Simulation summary

crystal; symmetry; method; remark; heat of formation [eV atom⁻¹]
TaSnSe2; #187; LAK; -; -0.59
Pb3Zn2Se2Te3; #160; TM; doubtful: it includes the strain energy of another functional's geometry; -0.25
Sc2GaN3; #156; PBEsol; -; -1.27
ScNiAl; #189; rev-vdW-DF2; -; -0.66